First-principles data

Within r2SCAN+rVV10, the etch step (*C)2(*CH)CH + HF(g) + HF(g) → (*C)2(*CH)CF + HF(g) + H2(g) (HF replacing H, with a second HF as the proton's relay) on mono-H-terminated diamond(100)-(2×1) with one H per dimer atom (1.01 nm² slab model) is found to have a Δμ per cell along the outward normal (final minus initial surface, any gaseous product removed) of -0.17 e Å.
The reaction O-SiHCl(OH)* + H2O → O-SiH(OH)2* + HCl (co-reactant's ligand exchange; following O-H* + SiHCl3 → O-SiHCl2* + HCl and then O-SiHCl2* + H2O → O-SiHCl(OH)* + HCl; the grafted Si is bonded to one O of the surface) on SiO₂(101) (α-cristobalite, 4.9 single silanols/nm²) (lateral cell size 1.63 nm²) was studied in r2SCAN+rVV10, where its Δμz per cell (z outward, surface after the step minus surface before, any gaseous product removed) equals 0.07 e Å.
Within r2SCAN+rVV10, the etch step (*Ge)(*Si)(*SiH)Ge(OH) + H2O(g) + H2O(g) → (*Ge)(*SiH)Ge(OH)2 + *SiH + H2O(g) (H2O breaking the Ge-Si back bond, with a second H2O as the proton's relay) on (100) surface of Si₀.₅Ge₀.₅ in the 2×1 reconstruction with one H at each end of every dimer (Ge bound before reaction to one O (1.81 Å), two Si (2.40 and 2.48 Å) and another Ge (2.45 Å), of which the 2.40 Å bond breaks, 1.22 nm² in-plane cell) (remark: one random arrangement of the alloy) is found to have a change Δp in the outward component of the cell's electric dipole moment from the starting surface to the activated complex of 0.19 e Å, a Hirshfeld partial charge on the reacting silicon in the transition state of -0.06 e, a Hirshfeld partial charge on the reacting germanium in the transition state of 0.28 e and a Δμ per cell along the outward normal (final minus initial surface, any gaseous product removed) of -0.06 e Å.
The etch step CH3Cl(g) → CH3 (on 1 As) + Cl (on 1 In) (CH3Cl breaking its C-Cl bond) on clean In₀.₅Ga₀.₅As(110) (1.46 nm² slab model) was studied in r2SCAN+rVV10 (remark: the alloy is an ordered stand-in), where its change Δp in the outward component of the cell's electric dipole moment from the starting surface to the activated complex equals -0.02 e Å and its Δμ⊥ per cell (initial surface → adsorbed products, outward positive) equals -0.17 e Å.